- Ca7CuPt2O12 (C2, no. 5), Cl substituting for O (site 3 of 6), 1 in 24: DFT-r2SCAN cell parameter a 9.197 Å, lattice parameter b 9.495 Å, c lattice constant 6.509 Å, average nearest-neighbor distance at the doped site 2.314 Å, change in cell volume per atom 2.907 %
- β-OsP4 (P-1), S substituting for P (site 4 of 6), 1 in 36: DFT-PBEsol (remark: doubtful: the cell isn't fully relaxed) total spin magnetic moment of the cell 1 Bohr magnetons, highest spin magnetic moment among all atomic sites 0.229 Bohr magnetons
- ZnCrNiO4 (Imma, no. 74), N substituting for O (next to 1 Cr, 2 Ni and 1 Zn), 1 in 16: DFT-HSE06 density of electronic states g(E) within roughly 0.4 eV on either side of the Fermi level 0.013 states/eV per atom, total spin magnetic moment of the cell 15 Bohr magnetons, highest spin magnetic moment among all atomic sites 2.570 Bohr magnetons
- NaHf2ZrO6 (Cm, no. 8): DFT-r2SCAN density of electronic states g(E) within roughly 0.4 eV on either side of the Fermi level 0.263 states/eV per atom
- Nb5Mo4 (P-3m1, no. 164), (10-10) face, 7.8 Å film: DFT-HSE06 density of electronic states g(E) within roughly 0.2 eV on either side of the Fermi level 0.696 states/eV per atom
- KZnP, thin film exposing the (11-20) face, about 8 Å thick, with Na for the outermost K: DFT-HSE06 computed band gap 2.2 eV
- Sr5Ge3 (I4/mcm, no. 140), Ga substituting for Ge (8-fold site), 1 in 12: DFT-r2SCAN density of electronic states g(E) within roughly 0.4 eV on either side of the Fermi level 0.581 states/eV per atom
- Fe2TlS3 (Cmcm): TASK density of electronic states g(E) within roughly 0.4 eV on either side of the Fermi level 0.559 states/eV per atom
- ordered In0.2Al0.8P (I-4, no. 82): DFT-PBEsol compression modulus 83 GPa
- Sr5N2S2 (C2/m, no. 12), (010) face, 9.7 Å film: DFT-PBEsol valence band maximum below the vacuum level 3.0 eV
- AgHg2InS4 (Cm), Sb substituting for Hg (site 1 of 2), 1 in 8: r2SCAN+D3(BJ) substitutional energy 1.0 eV
- Y5Ag (P4/mmm, no. 123), (110) face, 10.0 Å film: DFT-r2SCAN E_surf 1.0 J/m2
- Ga3SiCN3 (Pm, no. 6), neutral C-site vacancy, 32-atom cell, from the pure elements: DFT-HSE06 formation energy E_f 4.8 eV
- Hf3Zr4N7 (C2/m, no. 12), neutral interstitial H atom, 42-atom cell, from the pure elements: DFT-r2SCAN formation energy E_f 1.3 eV
- NiAuSn4 (P4/mmm, no. 123), neutral Sn antisite on the Au site, 24-atom cell, from the pure elements: DFT-PBEsol formation energy E_f 1.2 eV
- Tl2Cu2ZrS4 (C2/m, no. 12), (010) face, 5.6 Å film: DFT (LDA) (remark: doubtful: it includes the strain energy of another functional's geometry) E_surf 0.7 J/m2
- ScNbP (Pnma, no. 62): PET-OMat-S (machine-learned potential) Voigt–Reuss–Hill shear modulus 80.69 GPa, Young's modulus (Voigt–Reuss–Hill average) 202.8 GPa, Poisson's ratio ν_H in the Hill approximation 0.257, polycrystalline longitudinal sound velocity 6.742 km/s, shear sound speed (polycrystalline) 3.856 km/s, Debye temperature from elastic constants 493.9 K
- W3P (C2), Te substituting for P, 1 in 8: r2SCAN+SOC density of electronic states g(E) within roughly 0.4 eV on either side of the Fermi level 0.591 states/eV per atom
- ordered Ga0.4Al0.6P0.2Sb0.6As0.2 (C2, no. 5): DFT-PBEsol (remark: doubtful: it relaxed to a cell whose proportions differ from the given one's by over 8%) E_form -0.2 eV per atom
- Na3Sr2CaSb2Bi (Amm2, no. 38), (010) face, 20.9 Å film: DFT-PBEsol valence band maximum below the vacuum level 2.7 eV
- Au3Ag2 (I4/mmm, no. 139), neutral Ag self-interstitial, 25-atom cell: HSE12 density of electronic states g(E) within roughly 0.4 eV on either side of the Fermi level 0.200 states/eV per atom
- TaW2MoP4 (P3m1), B substituting for P (next to 3 Mo and 3 W), 1 in 16: DFT-HSE06 substitutional energy 0.7 eV
- MnAu3, thin film exposing the (100) face, about 8 Å thick: DFT-HSE06 computed band gap 0.0 eV
- HgZn2S3 (Pmm2, no. 25), neutral Zn-site vacancy (site 2 of 3), 48-atom cell, from the pure elements: DFT-PBEsol formation energy E_f 3.6 eV